Q: What does r2SCAN+rVV10 give for Cs2LiPtCl6 (space group P4/mmm)?
A: The net magnetic moment μ is 0.00 Bohr magnetons per atom.

Task: estimate the PBE result for LiAl2B6 (space group R-3m).
Answer: K0 175 GPa

Task: estimate the diffusion Monte Carlo on cohesion (with LDA's fixed nodes) result for MgH2 (space group Pn-3m).
Answer: diffusion Monte Carlo cohesive energy 2.20 eV/atom
Experiment gives MgH2 (P42/mnm) a cohesive energy of 2.27 eV per atom.

Task: estimate the r2SCAN+rVV10 result for Cd4BeSe5 (space group I-4).
Answer: mass density 5.54 g/cm^3, energy above the convex hull of competing phases 15 meV per atom and E_coh per atom 3.03 eV/atom

Q: What does r2SCAN+U give for MnAl2Cl8 (space group C2/m)?
A: The E_form is -1.72 eV/atom.

Q: What does G0W0@r2SCAN, before the exciton give for rhodium orthovanadate (space group Pnc2)?
A: The calculated QP gap Eg (G₀W₀, no e–h interaction) is 0.64 eV.

Task: estimate the r2SCAN+rVV10 result for LaYMoO6 (space group Aea2).
Answer: mass density 5.64 g/cm^3, energy above the convex hull of competing phases 26 meV per atom and E_coh per atom 6.73 eV/atom

Q: What does PBE give for D022 titanium trialuminide?
A: The E_form is -0.40 eV/atom.
When TiAl3 (I4/mmm) is measured, the formation enthalpy is -34 kcal/mol.

Task: estimate the PBE result for ScNbCo2Sb2 (space group I-42d).
Answer: calculated band gap 1.03 eV

Q: What does PBE give for KCrP2S7 (space group C2)?
A: The maximum magnetic moment on an individual atom is 2.60 Bohr magnetons, the volume magnetization μ0M is 0.00 T and the ferromagnetic stabilization energy relative to the lowest competing magnetic order is -9 meV per magnetic atom.

Task: estimate the an optimally tuned hybrid with spin-orbit coupling result for Ba2GaTaO6 (space group Fm-3m).
Answer: calculated band gap 6.00 eV

Task: estimate the r2SCAN+U result for PbLa2MnO6 (space group Fm-3m).
Answer: net magnetic moment μ 0.00 Bohr magnetons per atom

Q: What does PBE give for CrIrP (space group P-62m)?
A: The mass density is 11.21 g/cm^3, the energy above the convex hull of competing phases is 71 meV per atom, the E_coh per atom is 5.38 eV/atom and the DOS at the Fermi level is 0.54 per eV per atom.

Q: What does r2SCAN+rVV10 give for K2Zn3SiAs4 (space group C222)?
A: The volume is 22.8 Å³/atom.

Task: estimate the r2SCAN result for BaAuGa (space group P213).
Answer: mass density 7.93 g/cm^3, energy above the convex hull of competing phases -42 meV per atom, E_coh per atom 3.50 eV/atom and DOS at the Fermi level 0.23 per eV per atom

Q: What does r2SCAN+U give for NiVO3 (space group Cmcm)?
A: The calculated band gap is 2.17 eV.

Q: What does G0W0@r2SCAN give for PdSc2O2S2 (space group C2/m)?
A: The minimum direct band gap Eg (G0W0 on r2SCAN) is 2.02 eV and the energy difference between the lowest direct and fundamental quasiparticle gaps (G₀W₀, r²SCAN starting point) is 0.21 eV.

Q: What does r2SCAN+U give for Tm2CoPa4O14 (space group C2/m)?
A: The mass density is 9.83 g/cm^3 and the energy above the convex hull of competing phases is -2 meV per atom.

Task: estimate the r2SCAN result for K2ReOF4 (space group P4/mmm).
Answer: calculated direct gap Eg^dir 1.61 eV

Q: What does HSE06 give for Cs3ThO3I (space group P63/m)?
A: The calculated direct gap Eg^dir is 2.98 eV.

Task: estimate the r2SCAN+U result for CuIn2TiO6 (space group Pmmn).
Answer: mass density 6.17 g/cm^3 and energy above the convex hull of competing phases 20 meV per atom

Task: estimate the r2SCAN+rVV10 result for NaCrI3 (space group Pnma).
Answer: net magnetic moment μ 0.80 Bohr magnetons per atom

Task: estimate the r2SCAN result for Ni3Cu (space group R-3m).
Answer: mass density 9.28 g/cm^3, energy above the convex hull of competing phases 26 meV per atom, E_coh per atom 4.44 eV/atom and DOS at the Fermi level 1.02 per eV per atom

Q: What does r2SCAN give for KCuCr2Se4 (space group C2) (remark: the magnetic order is undecided)?
A: The net magnetic moment μ is 0.75 Bohr magnetons per atom.

Q: What does PBE give for Ac2Pt2Pb (space group P4/mbm)?
A: The net magnetic moment μ is 0.00 Bohr magnetons per atom.

Q: What does PBE give for Sc4ZrAlSi4 (space group Cmcm)?
A: The volume is 18.6 Å³/atom.

Q: What does PBE0 give for beryllium carbonate (space group Pma2)?
A: The calculated band gap is 8.72 eV.

Q: What does r2SCAN give for Cd3PI3 (space group Pm)?
A: The E_form is -0.55 eV/atom.

Task: estimate the r2SCAN+U result for Mn3VO6 (space group Ia-3).
Answer: net magnetic moment μ 1.40 Bohr magnetons per atom

Task: estimate the HSE06 result for LiGeBO3 (space group P21).
Answer: net magnetic moment μ 0.00 Bohr magnetons per atom

Task: estimate the r2SCAN+rVV10 result for TiBe2C2 (space group P-3m1).
Answer: mass density 3.68 g/cm^3, energy above the convex hull of competing phases 17 meV per atom, E_coh per atom 6.19 eV/atom and DOS at the Fermi level 0.08 per eV per atom

Q: What does PBE give for Ti3HC2O2 (space group P-3m1)?
A: The E_form is -1.54 eV/atom.